DFT-PBEsol predicts that a 2D form of Sn$_{2}$Ge$_{2}$S$_{4}$Te$_{3}$Se (remark: doubtful: the cell and its end members may not have kept one structure) has an alloy formation energy referenced to the corresponding SnGeS$_{2}$Se$_{2}$ and SnGeS$_{2}$Te$_{2}$ sheets of 9.543 meV atom⁻¹. DFT-PBEsol gives a 2D form of Sn$_{2}$Ge$_{2}$S$_{4}$TeSe$_{3}$ an alloy formation energy referenced to the corresponding SnGeS$_{2}$Se$_{2}$ and SnGeS$_{2}$Te$_{2}$ sheets of 15.85 meV atom⁻¹.